Simulation summary

We ran r²SCAN on CaLa3Zn4Te2 (space group R-3m) and found that its transport spin polarization (negative if minority spins dominate) is 10 %, its lowest intraband plasma frequency over all polarization directions is 0.99 eV, its plasma frequency maximized over polarization directions is 1.87 eV, its product of bulk resistivity and electron mean free path is 60.3 10⁻¹⁶ Ω m², its product of bulk resistivity and mean free path along the most favourable axis is 47.6 10⁻¹⁶ Ω m² and its resistivity times electron mean free path along the axis where the product is largest is 129.1 10⁻¹⁶ Ω m².

When Sc2HfSe4 (space group #13) (wavelength: 633, thickness: 200) is calculated with r2SCAN+rVV10, the smallest principal value of ħω_p is 2.79 eV, the ratio of the second-largest to the largest principal plasma energy is 0.74, the photon-energy span of the optically clear window above the lowest-lying plasmon mode is 0.00 eV, the reflectivity at 633 nm is 15 %, the −Re(ε)/Im(ε) at a wavelength of 633 nm is 0.00 and the perceptual lightness L* is 54.